Calculated properties

LDA gives KAuTe2 (space group P4/mbm) (keeping the KAuSe2 lattice) (remark: doubtful: the gap is so narrow that the bands may be crossed or inverted) a calculated lowest direct bandgap of 0.767 eV.
PBEsol predicts that ordered Cd0.8Hg0.2Se (space group I-4m2) (remark: without LO-TO splitting) has an ω_max(Γ) of 193 cm⁻¹.
rVV10 gives HfZr4S3Se7 (space group P3m1) (+2% uniaxial strain along [11-20]) an energy difference ΔE with respect to the unstrained lattice of 3.199 meV/atom and a uniaxial tensile stress (negative in compression) of 2.015 GPa.
HSE06+D3(BJ) predicts that 1T-titanium diselenide has an electronic density of states near the Fermi level (within about 0.2 eV) of 0.151 states/eV per atom and a mean carrier speed at the Fermi energy of 3.828 10⁵ m/s.
r2SCAN gives TlCdInI3Br3 (space group P1) a ΔEf of -1.0 eV per atom.
PBEsol gives Cu2InScSe3S (space group P1) a hole effective mass (harmonic mean over directions) of 1.658 m₀, a VRH shear modulus G of 14.86 GPa, an isotropic Young's modulus in the Voigt–Reuss–Hill (VRH) scheme of 41.46 GPa, a Poisson's ratio νH in the Hill approximation of 0.395 and a polycrystalline longitudinal sound velocity of 4.125 km/s.
r2SCAN predicts that ZrRuNiZn (space group Pmmm) has a ρ of 9.070 g/cc, an average distance from each atom to its closest neighbor of 2.655 Å, a unit-cell parameter a of 3.427 Å, a cell length b of 4.055 Å, a c-axis length of 4.167 Å and a mean distance d_avg of the 14 nearest atoms from the Zr site of 2.850 Å.
HSE06 gives MgCu2S2 (space group R-3m) an atomic volume of 16 Å3/atom.
PBEsol gives Ti2LiAl3 (space group Cmmm) a room-temperature resistivity of 17 micro-ohm cm.
PBEsol gives HfNb2Au9 (space group P-3m1) an atomic volume of 18 Å3/atom.
r2SCAN predicts that Sr2MgAlIn2 (space group Cm) has an atomic volume of 29 Å3/atom.
r2SCAN predicts that CaHg2Zn2Se5 (space group I-4m2) has a ρ of 5.817 g/cc, an average distance from each atom to its closest neighbor of 2.590 Å, a unit-cell parameter a of 4.243 Å, a c-axis length of 30.66 Å and a mean distance d_avg of the 4 nearest atoms from the Ca site of 2.798 Å.
PET-OMat-S (machine-learned potential) gives Zr2N (space group I41/amd) ((001) in-plane biaxial strain of +4.5%, no out-of-plane cell relaxation) (remark: without LO-TO splitting) an ω_max(Γ) of 502 cm⁻¹.
HSE06 predicts that NbZrCu2 (space group P4mm) has an electronic density of states near the Fermi level (within about 0.2 eV) of 0.314 states/eV per atom, a mean carrier speed at the Fermi energy of 5.867 10⁵ m/s, a VRH shear modulus G of 54.42 GPa, an isotropic Young's modulus in the Voigt–Reuss–Hill (VRH) scheme of 145.1 GPa, a single-crystal elastic constant C11 of 184.5 GPa and a single-crystal elastic constant C12 of 121.2 GPa.
PBEsol gives CsSnTeS2 (space group P1) a CBM effective mass of 0.73 m₀.
HSE06 predicts that Al3BAs2P2 (space group Fmm2) has an atomic volume of 19 Å3/atom.